[r²SCAN] Ru₃Al₂Ge [Cmmm]: states at the Fermi level per eV per atom of its element (Ru 4d) = 1.03, states at the Fermi level per eV per atom of its element (Al 3p) = 0.12, states at the Fermi level per eV per atom of its element (Ge 4s) = 0.008, states at the Fermi level per eV per atom of its element (Ge 4p) = 0.11
[r2SCAN+rVV10] Rb₂SiAs₂ [Ibam]: mean electron effective mass = 0.75 m_e
[r²SCAN] Ca₈Rh₃Pd₂ [Cmmm]: unscreened plasma energy of free electrons = 2.76 eV, least unscreened plasma energy over polarisations = 2.51 eV, lowest plasmon = 9.57 eV, plasmonic quality −ε1/ε2 at 633 nm = 0.48, sunlight absorbed by an opaque piece = 43 %, daylight through a 10 nm film = 39 %
[r²SCAN] Sc₁₀As₃P₃ [P-62m]: bulk modulus = 100 GPa
[r²SCAN] BaPdIn [C2/m]: states at the Fermi level per eV per atom of its element (Ba 5d) = 0.43, states at the Fermi level per eV per atom of its element (Pd 4d) = 0.19, states at the Fermi level per eV per atom of its element (In 5s) = 0.056, states at the Fermi level per eV per atom of its element (In 5p) = 0.83
[r²SCAN] Cu₂MgO₄ [Pbcm]: electron density of states mass = 3.1 m_e, effective density of conduction states at 300 K = 1.3e+20 per cm³, distance to the next conduction band = 0.28 eV, hole mass = 3.6 m_e, hole density of states mass = 11 m_e, effective density of valence states at 300 K = 8.9e+20 per cm³
[r2SCAN+U] Mn₂VO₄(OH) [Pnma]: electrons per atom (filled shells, H 1s) = 0.3, band centre from the valence band top (filled shells, H 1s) = -7.75 eV
[r²SCAN] Cs₅IBr₄ [I4/mmm]: r2SCAN gap without the coupling = 4.50 eV
[r²SCAN] Ca₂Au₂In₃ [C2/m]: shear modulus = 24.2 GPa, Young's modulus = 64.1 GPa, Poisson ratio = 0.32, density = 8.02 g/cm³, hydrostatic bulk modulus = 60.0 GPa, universal anisotropy index = 0.32
[r²SCAN] La2Au3Ge5 [Ibam]: electrons per atom (filled shells, La 5d) = 2.1, band centre from the Fermi level (filled shells, La 5d) = -3.15 eV, electrons per atom (filled shells, La 4f) = 0.2, band centre from the Fermi level (filled shells, La 4f) = -1.78 eV, electrons per atom (filled shells, Au 5d) = 9.5, band centre from the Fermi level (filled shells, Au 5d) = -5.65 eV
[r²SCAN] NiRh4IrGa2 [P4/mmm]: field gradient Vzz (Ni) = 0.72 ×10²¹ V/m², field gradient's asymmetry (Ni) = 0.00, quadrupole coupling size (Ni) = 2.83 MHz, highest NQR line (Ni) = 1.41 MHz, field gradient Vzz (Rh) = 4.04 ×10²¹ V/m², field gradient's asymmetry (Rh) = 0.14
[r²SCAN] Y₃Rh₄As₄ [Immm]: mean Bader basin volume (Y) = 14.5 Å³, mean Bader basin volume (Rh) = 18.1 Å³, mean Bader basin volume (As) = 20.2 Å³
[r²SCAN] TaNbSb₄ [Cm]: interband ε2 (0.5 eV) = 23, interband ε2 (0.75 eV) = 20, interband ε2 (1 eV) = 16, interband ε2 (1.25 eV) = 15, interband ε2 (1.5 eV) = 15, interband ε2 (2 eV) = 20
[r²SCAN] MgScAlS₄ [Imma]: elastic constant (C44) = 50.0 GPa, elastic constant (C55) = 50.7 GPa, elastic constant (C66) = 31.7 GPa
[r2SCAN+rVV10] Cs₅ThSe₄ [C2/m]: net magnetic moment = 0.08 μB/atom
[r²SCAN] Ru₂ZnSi [Cmcm]: interband ε2 (0.5 eV) = 44, interband ε2 (0.75 eV) = 34, interband ε2 (1 eV) = 26, interband ε2 (1.25 eV) = 22, interband ε2 (1.5 eV) = 26, interband ε2 (2 eV) = 24